Calculated properties

(11-20)-oriented YNi4In3O14 surface (R-3m, no. 166), without spin polarization
functional: r²SCAN+U
surface energy: 1.9 J/m²

(11-20)-oriented Ag3Au3Nb2Te8 surface (R3m, no. 160)
functional: r²SCAN+rVV10
surface energy: 0.6 J/m²

(2 0 1)-oriented CuAu-type NiPt surface
functional: DFT-r2SCAN
surface energy: 2.0 J/m²

(1 0 0)-oriented Sc3SnB surface (Pm-3m, no. 221)
functional: DFT-r2SCAN
surface energy: 1.4 J/m²